Computed values

formula, case, method, remark, initial-state contribution to the Zn 1s binding energy shift from the average over Zn atoms in the defect-free film [eV], initial-state Zn 1s core-level binding energy shift relative to the same atom in the defect-free structure [eV]
amorphous InGaZnO4, "Zn atom (bonded to 5 O; 2.98 Å from the defect) at an O vacancy holding two H (charge +2; as one H on metal and a hydroxyl; the missing O was bonded to 3 In and 1 Ga; nearest metals In at 2.1 Å, In at 2.2 Å, Ga at 2.3 Å, In at 2.4 Å and Ga at 3.4 Å)", r²SCAN, "not checked against measurements; a learned potential made the glass; without the cell's charged background, about 0.2 eV higher per unit of positive charge; with the core hole its sign may differ", 0.00, -0.07